DFT results

compound & symmetry & method & formation enthalpy [eV per atom] & measured \\
\hline
Li2V3Si3O10 & C2/c & r2SCAN+U & -2.67 & - \\
Ca2BiO2(AsO4) & Cmc21 & r2SCAN0 & -2.30 & - \\
alpha-gallium(III) phosphate & - & HSE06 & -2.25 & formation enthalpy = -1413 kJ/mol (trigonal) \\
Co8InO4(PO4)3F4 & P1 & r2SCAN+U & -1.90 & - \\